Computed values

With HSE06 on r²SCAN geometries, we obtain for an O atom (bonded to 2 In and 1 Ga; 2.76 Å from the defect) at an O vacancy holding one H (charge -1; as H on metal; the missing O was bonded to 3 Ga; nearest metals Ga at 1.7 Å, Ga at 1.8 Å, Ga at 2.2 Å, In at 3.2 Å and Ga at 3.4 Å) in amorphous indium gallium oxide with an atomic In:Ga ratio of 1:5 (remark: such values missed their lab check; a learned potential made the glass; metals trap two of the electrons, and in HSE06 such forms are almost never as stable as charge +1) a quadrupole coupling C_Q of ¹⁷O of 5.33 MHz. Calculations on OH* on NiSi2(111) (Si-terminated) with 10.4 O per nm² pre-adsorbed (A = 1.15 nm²) with rev-vdW-DF2 (remark: the surface itself rearranges; the layer rearranges into a lower form than its reference; may include a further rebuilding of the surface) yield a net Bader charge on the adsorbate of -0.75 e, a work function change on adsorption of 0.02 eV and a highest harmonic wavenumber of the adsorbate of 3482 cm-1. Calculations on a pair made of tin at the indium position and nitrogen at the oxygen position in InGaZnO4 (space group No. 10) (cation-ordered cell, In site with 6 O neighbours (mean In–O 2.19 Å), O site with 1 Ga + 3 In neighbours (mean 2.15 Å), total moment 1 μB at q = +1 and 0 μB at q = 0) with r²SCAN + one-dimensional multiphonon theory with HSE06 coupling (remark: the pair isn't bound at some charges; from an extrapolated curve; such values missed their lab check badly, and real capture can be far faster) yield a direct multiphonon capture cross-section at 300 K (hole capture at charge 0) of 3.8e-17 cm². With rev-vdW-DF2, we obtain for the reaction 2 NiCp2(g) + 3 Al(CH3)3(g) + 13/2 H2(g) → Ni2Al3(s) + 4 CpH(g) + 9 CH4(g) (remark: this method missed its lab check, putting depositions too far uphill) an electronic reaction energy of -10.98 eV, a reaction free energy with each gas at 1 bar (200 °C) of -10.11 eV, a reaction free energy with each gas at 1 bar (300 °C) of -10.14 eV and a reaction free energy with each gas at 1 bar (400 °C) of -10.13 eV. Calculations on interstitial H in amorphous In2O3 (in cells of 150 atoms) with DFT-HSE06 (remark: a learned potential made the glass; not checked against measurements; the RPA puts such levels lower in energy) yield a standard deviation over samples of the transition level (+1/-1, between each charge's most stable site, counting only the hydride at -1) of 0.08 eV. With rev-vdW-DF2, we obtain for SiH* on Mo3Si(110) (Si-terminated) with 17.7 F per nm² pre-adsorbed (A = 1.35 nm²) (remark: the surface itself rearranges; the layer rearranges into a higher form than its reference, and a lower one may exist; an adsorbed state may be short-lived) a shortest bond from adsorbate Si to surface Mo of 2.36 Å, a shortest bond from adsorbate Si to surface Si of 2.60 Å and a Si-H bond length within the adsorbate of 1.49 Å. With DFT-r2SCAN, we obtain for an O atom (bonded to 2 In and 2 Zn; 3.12 Å from the defect) at interstitial H (charge +1; as a hydroxyl; nearest metals Zn at 2.4 Å, Zn at 2.5 Å, Zn at 2.5 Å, In at 2.6 Å and Zn at 2.6 Å) in amorphous In-Zn oxide (In:Zn = 1:2) (remark: not checked against measurements; a learned potential made the glass; without the cell's charged background, about 0.2 eV higher per unit of positive charge; with the core hole its sign may differ) an initial-state O 1s binding-energy shift (relative to its element's mean in the defect-free film) of 0.24 eV and an initial-state O 1s binding-energy shift (relative to the same atom without the defect) of 0.09 eV. Calculations on SiCl3F on Co/Si-terminated CoSi2(110) with rev-vdW-DF2 (remark: this method missed its lab check on binding energies) yield a harmonic free energy of adsorption at 10 Pa (200 °C) of 0.80 eV, a harmonic free energy of adsorption at 10 Pa (300 °C) of 1.04 eV and a harmonic free energy of adsorption at 10 Pa (400 °C) of 1.27 eV. With DFT-r2SCAN, we obtain for Zn solute at the Σ9(114)[1-10] STGB in fcc Cu (solute swapped for a Cu atom 1.0 Å from the plane of the boundary, one per 1.08 nm² of boundary area) (remark: this method missed its lab check) a segregation energy from a substitutional site in bulk Cu (negative if bound) of -0.01 eV. Calculations on FE Hf0.5Zr0.5O2(001) (Pca2_1) between Si-terminated CoSi2(001) plates with no voltage across them (8 cation planes thick, ordered alloy, fluorite-type CoSi2 strained to fit the film, abrupt single-domain model, polarization counted from cubic fluorite, with 1/2 O added for each outermost cation at its top interface, polarized toward the top interface) with PBEsol with a finer k-mesh on r²SCAN+rVV10 geometries (remark: the same calculation in HSE06 missed its lab check; the electrode is strained by up to 5.1%) yield an electron barrier (interface that the polarization points away from) of 1.21 eV, an electron barrier (interface that the polarization points toward) of 0.87 eV, a hole barrier (interface that the polarization points away from) of 2.81 eV and a hole barrier (interface that the polarization points toward) of 3.15 eV. Calculations on a Ga atom (with a share of the trapped electrons; neighbours O at 1.85, 1.89 and 1.97 Å; nearest metal Ga at 2.44 Å; 5.19 Å from the defect) at interstitial H (charge -1; as a hydroxyl; nearest metals Ga at 2.4 Å, Ga at 2.5 Å, Ga at 2.6 Å, Ga at 2.6 Å and Ga at 2.9 Å) in amorphous Ga2O3 with LAK ΔSCF on r²SCAN geometries (remark: not checked against measurements; a learned potential made the glass; metals trap two of the electrons; includes a lasting rearrangement of the glass; without the cell's charged background, about 0.2 eV higher per unit of positive charge) yield a core-level Ga 2p binding-energy shift (relative to its element's mean in the defect-free film) of 0.22 eV. With r²SCAN ΔSCF on HSE06 geometries, we obtain for an N atom (bonded to 4 Ga at 1.90 to 2.01 Å; 2.3 Å from the defect's centre; 6.0 Å into the GaN from the interface at the N face (000-1) of GaN) at interstitial H (charge -1; 4.6 Å into the GaN from the interface at the N face (000-1) of GaN) in a stack of polar-oriented GaN with Si3N4 overlayers (remark: atoms' shifts narrowly missed their lab check; one small model of the interface) a core-level N 1s binding-energy shift (relative to the same atom without the defect) of -0.69 eV.